Within perturbation theory (r2SCAN), ordered W0.75Mo0.25Te2 in P6_3/mmc (temperature: 900, bands: hse06, carriers: electrons, doping: 19) is found to have a high-frequency dielectric constant used as input to AMSET of 14.7. Within r2SCAN+rVV10, LaIn14As in P4/mmm is found to have a crystallographic density D_x of 7.21 g/cm³, an atomization energy per atom of 2.98 eV atom⁻¹ and a density of states at the Fermi level of 0.43 per eV per atom.